Calculated properties

the reaction CH3CH2I* → C2H5* + I* on Ru(0001) precovered with 1.3 cod per nm² (1.59 nm² cell, cod: 1,5-cyclooctadiene) was studied in rev-vdW-DF2 (remark: this method missed its lab check on clean surfaces' barriers; the clean surface's cell may differ in width; further bonds break past the saddle), where its difference in gas-referenced transition-state energy between the covered and clean surfaces (covered − clean) equals 0.17 eV.